Calculated properties

SnS-type Janus monolayer PbGeTe₂ having Ge–Te atoms on the top face and Pb–Te atoms on the bottom face, fixed-lattice uniform reversal, at the transition state
functional: r2SCAN+rVV10
remark: not checked against measurements
shortest Pb-Te distance (Pb with 5 neighbors): 2.95 Å
longest Pb-Te distance (Pb with 5 neighbors): 3.26 Å
shortest Ge-Te distance (Ge with 5 neighbors): 2.73 Å
longest Ge-Te distance (Ge with 5 neighbors): 3.53 Å

cubic C (Fd-3m), substitutional tungsten (W_C), charge 0, spin 1, about Td symmetry, nucleus: C with 3 C at 1.50 Å and 1 W at 1.87 Å, 1.87 Å from the atom with the most spin, mean of 4 alike
functional: hybrid DFT (HSE06)
isotropic ¹³C hyperfine coupling a: -14.6 MHz
axial ¹³C hyperfine coupling b (A∥ = a + 2b): 0.06 MHz
net spin on the atom (in its Voronoi cell): 0.043 electrons
net s spin on the atom (in its PAW sphere): -0.005 electrons
net p spin on the atom (in its PAW sphere): -0.026 electrons

a shorted capacitor of polar (Pca21) Hf0.5Zr0.5O2 (001) between Ti-ended TiN(111) electrodes, 8 cation planes thick, ordered alloy, rock-salt TiN strained to fit the film, abrupt single-domain model, polarization counted from cubic fluorite, with Nb in place of all the outermost cations and 1/2 O added for each outermost cation at its top interface, polarized away from the top interface
functional: r2SCAN+rVV10
remark: not checked against measurements; the film became distorted at an interface
out-of-plane zero-field polarization of the structure in the film's middle (counted from cubic fluorite): 42.3 μC/cm²
electric displacement field in the film's middle: 39.0 μC/cm²
out-of-plane strain in the film's middle (relative to the bulk at the same in-plane lattice): 0.4 %
mean out-of-plane polar cation-anion offset in the bulk: 0.29 Å

Ti substituting for Co at the Σ5 (310)[001] symmetric tilt grain boundary in fluorite CoSi2, one solute atom per 0.89 nm²
functional: DFT (r2SCAN)
remark: not checked against measurements; a lower, rearranged form isn't counted; the host has moments that may be an artifact; the fracture surfaces are metastable
Rice-Wang change in the work of separation per solute atom (negative if embrittling) (solute at its most stable site on either fracture surface): -0.64 eV
change in the work of separation per area (solute at its most stable site on either fracture surface): -0.11 J/m²
free-surface segregation energy from its most stable form, off the lattice sites beside an empty Co site, in bulk CoSi2 (negative if bound) (solute at its most stable site on either fracture surface): -2.57 eV

fluorinated monoclinic HfO2(001), with 7.6 bridging F per nm², then modified (O replaced by 2 F: 0.9 per nm²), recoil ejection of HfF3 from the surface, kick along the outward normal to the group HfF3 as a whole with ligands that it shared with its neighbours, which has 4 Hf-O and 3 F-Hf bonds to the surface and whose Hf lies 2.30 Å below the highest atom, 1.06 nm² cell at 0 K
functional: DFT (r2SCAN)
remark: not checked against measurements
frozen-atom removal energy (to take neutral HfF3 far away with every atom frozen): 15.99 eV

thermal ALD cycle for Al₃Ta on the Al-terminated (110) face of Al₃Ta (first half-cycle Ta((CH₃)₃CN)(N(CH₃)₂)3, second half-cycle Al(C₂H₅)₃), doses: 10 Pa for 2 s then 100 Pa for 10 s, with 5 s purges
functional: a mean-field microkinetic model on optB88-vdW//rev-vdW-DF2 (worse than guessing on published processes)
remark: this model missed its lab check; growth from the precursor alone may be false; the model has no sink for the precursor's carbon, so any that stays limits growth; saturation is unsure, as dense layers rebuild the surface; no growth of Al3Ta, with solid AlN favoured; that may be false, as this functional puts deposition too far uphill; the co-reactant alone keeps depositing its own metal
net Al growth per cycle (200 °C): 0.011 atoms/nm²

wurtzite ZnO, iridium-for-zinc substitution (Ir_Zn), charge +2, spin 1/2, about Cs symmetry, nucleus: O with 1 Ir at 1.94 Å and 3 Zn at 2.01 to 2.10 Å, 1.94 Å from the atom with the most spin, mean of 2 alike
functional: hybrid DFT (HSE06)
remark: sensitive to the k-mesh
net p spin on the atom (in its PAW sphere): 0.080 electrons

gas-phase conversion of TaH₂(CH₃)Cl₂ to TaH₃Cl₂ via protonolysis by H₂ with release of CH₄
functional: transition-state theory with Eckart tunneling on ωB97M-V//ωB97X-D3(BJ)
remark: this method missed its lab check on rates
log10 of the rate constant in cm³ molecule⁻¹ s⁻¹ (100 °C, high-pressure limit): -22.1
log10 of the rate constant in cm³ molecule⁻¹ s⁻¹ (200 °C, high-pressure limit): -20.0
log10 of the rate constant in cm³ molecule⁻¹ s⁻¹ (300 °C, high-pressure limit): -18.7
log10 of the rate constant in cm³ molecule⁻¹ s⁻¹ (400 °C, high-pressure limit): -17.7

amorphous ternary oxide containing indium and zinc in a mole ratio of 5 to 1, In atom (bonded to 5 O and 1 H; to 6 O without the defect; 2.13 Å from the defect) at an O vacancy with one H 3.4 Å away (charge -1; as H on metal; the missing O was bonded to 3 In and 1 Zn; the metals nearest to the vacant site are In at 1.7 Å, In at 2.0 Å, In at 2.4 Å, In at 2.5 Å and Zn at 3.7 Å)
functional: HSE06 on r2SCAN geometries
remark: such values missed their lab check, which had only other elements; a learned potential made the glass; the structure isn't a minimum in HSE06; it may ionize in a larger cell; metals trap two of the electrons, and in HSE06 such forms are almost never as stable as charge +1
quadrupole coupling C_Q of ¹¹⁵In: 265 MHz

the reaction RuOF4* → RuF4* + O* on Ru(0001) precovered with 11.8 F per nm², 1.02 nm² cell
functional: rev-vdW-DF2
remark: this method missed its lab check on clean surfaces' barriers; it binds differently on the clean surface
energy of the transition state less that on the clean surface, both relative to the gas: 5.48 eV

amorphous ternary oxide containing indium and gallium in a mole ratio of 1 to 1, 12 O atoms (those within 4 Å of the defect) at an O vacancy holding one H (charge +1; as H on metal; the missing O was bonded to 3 In and 1 Ga; nearest metals In at 2.0 Å, In at 2.1 Å, Ga at 2.4 Å, In at 2.6 Å and In at 3.8 Å)
functional: DFT (r2SCAN)
remark: not checked against measurements; a learned potential made the glass; without the cell's charged background, about 0.2 eV higher per unit of positive charge
mean initial-state O 1s binding-energy shift (relative to the same atoms without the defect): 0.14 eV

aqueous oxidation of the Si-H bond of SiH3-H by peracetic acid with HF, one-step oxidation mechanism, with 3 additional explicit waters, etchant as a preformed complex at 1 M
functional: PBE0-D3(BJ)/SMD//B3LYP-D4
remark: this method missed its lab check
Gibbs energy of the reactant complex relative to the separated reactants (25 °C): 20.9 kJ/mol
Gibbs energy of the transition state relative to the separated reactants (Si-O forms, H-O forms, Si-H breaks, O-O breaks and 4 H transfers, 25 °C): 116.0 kJ/mol
Gibbs energy of the product complex relative to the separated reactants (25 °C): -402.2 kJ/mol

amorphous InGaZnO₄ cooled from the melt at 270 K/ps, interstitial H (charge 0; as H on metal; nearest metals Zn at 1.8 Å, Ga at 2.3 Å, Zn at 2.4 Å, Ga at 2.5 Å and Ga at 3.3 Å)
functional: hybrid DFT (HSE06)
remark: not checked against measurements; a learned potential made the glass; the structure isn't a minimum in HSE06
energy relative to the mean of the two neighbouring charge states (positive if this form is never stable, counting only the hydride at -1): 1.92 eV

ZrSiO4 (I41/amd), Ru on Si's site
functional: hybrid DFT (HSE06)
zero phonon line (hole capture at charge -1): 3.67 eV
relaxation energy (hole capture at charge -1): 0.97 eV
mean phonon energy (hole capture at charge -1): 83 meV
lower bound on the Huang Rhys factor (hole capture at charge -1): 11.6
classical barrier to nonradiative capture (hole capture at charge -1): 1.89 eV
emission peak if radiative (hole capture at charge -1): 2.70 eV

thermal Co(iPr-amd)2/N₂O ALD process for Co on Co(0001), doses: 10 Pa for 2 s then 100 Pa for 10 s, with 5 s purges, iPr-amd: N,N'-diisopropylacetamidinate
functional: a mean-field microkinetic model on r2SCAN+rVV10//rev-vdW-DF2 (worse than guessing on published processes)
remark: this model missed its lab check; the precursor already loosens a ligand as it lands; the model has no sink for the precursor's carbon, so any that stays limits growth; no sign that the precursor is stable; the precursor may be bound too weakly, as this method favours another spin; saturation is unsure, as dense layers rebuild the surface
highest temperature of the ALD window (scanned from 50 to 400 °C): 400 °C

silicon (111) surface, initially bare with a (2×2) adatom and rest-atom structure, with 1.3 × 10¹⁴ Br atoms/cm² adsorbed, removal of one surface atom as SiBr(g), lateral cell area of 1.53 nm²
functional: RPBE//r2SCAN+rVV10
remark: not checked against measurements; an upper bound
removal energy (at the easiest site found, with any ligands taken from the surface): 4.78 eV

β-phase Ga₂O₃ (010) facet with a hydroxyl layer of 5.8 terminally bound and 5.8 bridge-bonded OH per nm², C atom (bonded to 3 H and O) of intact adsorbed MeOH, areal coverage of 0.73 per square nanometer
functional: r2SCAN on r2SCAN+rVV10 geometries
Bader charge of C (ground state): 0.45 e
Bader charge of C (with the core hole, counting its charge): -0.61 e
adsorbate's gain of Bader electrons with the core hole (which overstates the charge transfer): 0.13

cubic Ga₇AlAs₈ (F-43m), platinum-for-gallium substitution (Pt_Ga), ordered alloy, Wyckoff position 4a, coordinated by 4 As at an average distance of 2.46 Å
functional: DFT (r2SCAN)
remark: this charge state isn't settled
Bader charge of the Pt atom (defect charge +1): -0.36 e

post-reaction complex for the gas-phase ligand metathesis PtF₆ + SiH₂Cl₂ → PtHF₅ + SiHCl₂F, multiplicity = 3
functional: ωB97X-D3(BJ)
Pt-F distance (bond that the reaction breaks): 3.21 Å
Pt-F Mayer bond order (bond that the reaction breaks): 0.02
Si-H distance (bond that the reaction breaks): 3.19 Å
Si-H Mayer bond order (bond that the reaction breaks): 0.00
Pt-H distance (bond that the reaction forms): 1.50 Å
Pt-H Mayer bond order (bond that the reaction forms): 0.88

amorphous ternary oxide containing indium and gallium in a mole ratio of 1 to 2, O atom (neighbours In at 2.10 Å (which has 5 O), In at 2.15 Å (5 O), In at 2.16 Å (6 O); 2.56 Å from the defect) at interstitial H (charge -1; as H on metal; nearest metals In at 1.8 Å, Ga at 2.3 Å, Ga at 2.5 Å, In at 3.0 Å and In at 3.1 Å)
functional: HSE06 ΔSCF on r2SCAN geometries
remark: not checked against measurements; a learned potential made the glass; usually not the lowest form at this charge; without the cell's charged background, about 0.2 eV higher per unit of positive charge
core-level O 1s binding-energy shift (relative to its element's mean in the defect-free film): -1.24 eV

HfZrO4 (Pc), Mg on Hf's site next to N on O's site, polar orthorhombic phase, Hf and Zr in alternate (001) planes, charge +2, spin 1/2, on the O site with 2 Hf and 1 Zr at a mean 2.11 Å, about C1 symmetry, nucleus: Mg with 6 O at 1.93 to 2.33 Å and 1 N at 2.30 Å, part of the defect, 2.3 Å from the atom with the most spin
functional: PBEsol on HSE06 geometries
quadrupole coupling eQVzz/h of ²⁵Mg: 11.8 MHz
net spin on the atom (in its Voronoi cell): 0.006 electrons

an adlayer of cod on Al/Cu-terminated θ-CuAl2(101), 1.88 nm² cell, cod: 1,5-cyclooctadiene
functional: rev-vdW-DF2
remark: a forced packing, past saturation
work function (4.3 per nm²): 4.36 eV
mean Bader charge per adsorbate (4.3 per nm²): -1.23 e

cubic Y2O3 (Ia-3), Bi on Y's site, on the Y site with 6 O neighbours at a mean 2.28 Å, net spin 1 μB at charge -3 and 0 μB at charge -4
functional: DD-r2SCAN
remark: one charge is never the lowest (negative U); it has rearranged away from the named sites; the same atoms are lower as another defect; the host also self-traps holes; such values missed their lab check
emission width at 0 K (hole capture at charge -4): 0.46 eV

4H-SiC, complex formed by a phosphorus-for-carbon substitution and a silicon antisite on the carbon site (P_C–Si_C), 4H polytype, charge +1, Cs symmetry, local vibrational mode: the 3rd highest of 3, mainly a stretch of Si-Si, in a phonon gap
functional: DFT (r2SCAN)
share of the mode's kinetic energy (on the defect's Si): 0.38
share of the mode's kinetic energy (on a Si 2.15 Å from the defect's Si): 0.31
share of the mode's kinetic energy (on a Si 2.14 Å from the defect's Si): 0.09
angle of the motion from the c axis (for the defect's Si): 45 degrees

amorphous ternary oxide containing gallium and zinc in a mole ratio of 1 to 2, O atom (bonded to 1 Ga and 2 Zn; 2.88 Å from the defect) at an O vacancy with one H 2.1 Å away (charge +1; as H on metal; the missing O was bonded to 3 Ga; the metals nearest to the vacant site are Ga at 1.9 Å, Ga at 2.2 Å, Ga at 2.4 Å, Zn at 2.6 Å and Zn at 2.7 Å)
functional: HSE06 on r2SCAN geometries
remark: such values missed their lab check; a learned potential made the glass
quadrupole coupling C_Q of ¹⁷O: 4.87 MHz

equilibrium [As(HPO₄)(OH)₄]⁻ + H₃PO₄ ⇌ [As(H₂PO₄)₂(OH)₄]⁻ in aqueous solution, ligand, in any protonation state: phosphate
functional: ωB97M-V/C-PCM//B3LYP-D4 with no outer waters
remark: not checked against measurements, and ωB97M-V/SMD's mean absolute error on binding constants is 9.3 log units
log10 of the equilibrium constant at 25 °C: 4.5

diamond-cubic Ge (Fd-3m), complex formed by substitutional bismuth and substitutional phosphorus (Bi_Ge–P_Ge), at the measured lattice, charge 0, atom: Bi with 3 Ge at 2.71 Å and 1 P at 3.26 Å, part of the defect
functional: r2SCAN ΔSCF
remark: such values missed their lab check, which had only other elements; one k-point can split like atoms by about 0.3 eV; the frozen core may make Bi's shifts too large
core-level Bi 4f binding-energy shift (relative to Bi on Ge's site at charge +1): -0.75 eV
initial-state part of the Bi 4f shift (relative to Bi on Ge's site at charge +1): -0.75 eV
final-state (screening) part of the Bi 4f shift (relative to Bi on Ge's site at charge +1): 0.00 eV

amorphous 1:3:2 indium-gallium-zinc oxide, In atom (neighbours O at 2.07, 2.22, 2.24, 2.25, 2.26 and 2.32 Å; nearest metal Ga at 3.10 Å), quenched sample no. 8, free of defects
functional: HSE06 ΔSCF on r2SCAN geometries
remark: not checked against measurements; a learned potential made the glass
core-level In 3d binding-energy shift (relative to its element's mean in the defect-free film): 0.17 eV

Ge-Si bond oxidation by H₂O₂ + HF in water (SiGe, cluster model GeH₃-SiH₃), stepwise oxidation mechanism, with 3 additional explicit waters, etchant as a preformed complex at 1 M
functional: ωB97M-V/SMD//B3LYP-D4
remark: this method missed its lab check
Gibbs energy of the reactant complex relative to the separated reactants (25 °C): 23.7 kJ/mol
Gibbs energy of the intermediate relative to the separated reactants (with the bond whole, 25 °C): 108.9 kJ/mol
Gibbs energy of the second transition state relative to the separated reactants (Ge-O forms, Ge-Si breaks, O-O breaks and 2 H transfers, 25 °C): 128.4 kJ/mol
Gibbs energy of the product complex relative to the separated reactants (25 °C): -410.8 kJ/mol

hydroxylated α-Al2O3(0001), with 15.3 bridging OH per nm², band of the bend of OH bonded to two Al (the 2nd highest in wavenumber of 3 such; one mode per cell) at the reacting site after the step O-H* + O-Hf(OH)3* → (O)2Hf(OH)2* + H2O (earlier: HfCl4 binds at O-H and loses Cl as HCl, then H2O replaces the grafted group's Cl with OH, releasing HCl (three times)), 1.4 nm² cell
functional: r2SCAN+rVV10
remark: such values missed their lab check in r2SCAN+rVV10; the product may have lower forms
harmonic wavenumber: 942 cm-1
harmonic wavenumber with D in place of H: 710 cm-1

SiO₂/4H-SiC structure with polar interfaces, C atom (bonded to 3 Si at 1.77 to 1.78 Å; 2.1 Å from the defect's centre; 5.7 Å into the 4H-SiC from the interface at the C face (000-1) of 4H-SiC) (the higher in binding energy of 2 such) at a Si vacancy (charge -3; spin moment 1 μB; 6.4 Å into the 4H-SiC from the interface at the C face (000-1) of 4H-SiC) in a stack
functional: r2SCAN ΔSCF on HSE06 geometries
remark: atoms' shifts narrowly missed their lab check; one small model of the interface; the mean of any spin-split line
core-level C 1s binding-energy shift (relative to the mean line inside the 4H-SiC without the defect): -3.03 eV

rutile TiO₂, iridium-for-titanium substitution (Ir_Ti), total spin moment of 3 μB in the +2 charge state and 2 μB in the +1 charge state
functional: DFT (r2SCAN)
remark: depends on the cell's size; this method missed its lab check
transition level above valence band (+2/+1): 0.57 eV
transition level below conduction band (+2/+1): 1.64 eV